With binary-encounter-Bethe (BEB) theory on G0W0 levels//ωB97X-D3(BJ), we obtain for gaseous GeCl2(OtBu) (name: (tert-butoxo)dichlorogermanium) (remark: not checked against measurements) a position of the maximum in the electron ionisation cross-section of 72 eV.

With binary-encounter-Bethe (BEB) theory on G0W0 levels//ωB97X-D3(BJ), we obtain for gaseous SiF2(NH3) (name: amminedifluorosilicon) (remark: not checked against measurements) a position of the maximum in the electron ionisation cross-section of 88 eV.

With binary-encounter-Bethe (BEB) theory on G0W0 levels//ωB97X-D3(BJ), we obtain for gaseous AsCl2(NHtBu) (name: (tert-butylamino)dichloroarsine) (remark: not checked against measurements) a position of the maximum in the electron ionisation cross-section of 70 eV.

With binary-encounter-Bethe (BEB) theory on G0W0 levels//ωB97X-D3(BJ), we obtain for gaseous SrMe2 (name: dimethylstrontium) (remark: not checked against measurements) a position of the maximum in the electron ionisation cross-section of 54 eV.

Calculations on gaseous AlMe(NH3) (name: ammine(methyl)aluminium) with binary-encounter-Bethe (BEB) theory on G0W0 levels//ωB97X-D3(BJ) (remark: not checked against measurements) yield a position of the maximum in the electron ionisation cross-section of 57 eV.

Calculations on gaseous InCl3(CO) (name: carbonyltrichloroindium) with binary-encounter-Bethe (BEB) theory on G0W0 levels//ωB97X-D3(BJ) (remark: not checked against measurements) yield a position of the maximum in the electron ionisation cross-section of 76 eV.

Calculations on gaseous AlH2Cl (name: chlorodihydridoaluminium) with binary-encounter-Bethe (BEB) theory on G0W0 levels//ωB97X-D3(BJ) (remark: not checked against measurements) yield a position of the maximum in the electron ionisation cross-section of 62 eV.

With binary-encounter-Bethe (BEB) theory on G0W0 levels//ωB97X-D3(BJ), we obtain for gaseous SnF3I (name: trifluoroiodotin) (remark: not checked against measurements) a position of the maximum in the electron ionisation cross-section of 83 eV.

Calculations on gaseous SiOBr (name: bromooxosilicon) with binary-encounter-Bethe (BEB) theory on G0W0 levels//ωB97X-D3(BJ) (remark: not checked against measurements) yield a position of the maximum in the electron ionisation cross-section of 70 eV.

Calculations on gaseous Pb(OH)4 (name: tetrahydroxolead) with binary-encounter-Bethe (BEB) theory on G0W0 levels//ωB97X-D3(BJ) (remark: not checked against measurements; too low, as an outer core shell is left out) yield a position of the maximum in the electron ionisation cross-section of 87 eV.

Calculations on gaseous Al(acac)3 (name: tris(acetylacetonato)aluminium) with binary-encounter-Bethe (BEB) theory on G0W0 levels//ωB97X-D3(BJ) (remark: not checked against measurements) yield a position of the maximum in the electron ionisation cross-section of 78 eV.

Calculations on gaseous GeHEt3 (name: triethylgermane) with binary-encounter-Bethe (BEB) theory on G0W0 levels//ωB97X-D3(BJ) (remark: not checked against measurements) yield a position of the maximum in the electron ionisation cross-section of 69 eV.

Calculations on gaseous Al(EtCp) (name: (ethylcyclopentadienyl)aluminium) with binary-encounter-Bethe (BEB) theory on G0W0 levels//ωB97X-D3(BJ) (remark: not checked against measurements) yield a position of the maximum in the electron ionisation cross-section of 66 eV.

With binary-encounter-Bethe (BEB) theory on G0W0 levels//ωB97X-D3(BJ), we obtain for gaseous GeH2(OH)2 (name: dihydroxygermane) (remark: not checked against measurements) a position of the maximum in the electron ionisation cross-section of 82 eV.

Calculations on gaseous SiH2Br2 (name: dibromosilane) with binary-encounter-Bethe (BEB) theory on G0W0 levels//ωB97X-D3(BJ) (remark: not checked against measurements) yield a position of the maximum in the electron ionisation cross-section of 60 eV.

Calculations on gaseous GaMe2(acac) (name: (acetylacetonato)dimethylgallium) with binary-encounter-Bethe (BEB) theory on G0W0 levels//ωB97X-D3(BJ) (remark: not checked against measurements) yield a position of the maximum in the electron ionisation cross-section of 78 eV.